{"compound": "Mn4AgAl5", "space_group": "P4/mmm", "method": "PET-OMat-S (machine-learned potential)", "elastic constant C44 [GPa]": 73.68, "Poisson's ratio (Hill average)": 0.290, "longitudinal speed of sound in a polycrystal [km/s]": 6.147, "transverse speed of sound in a polycrystal [km/s]": 3.342, "elastic Debye temperature [K]": 461.5}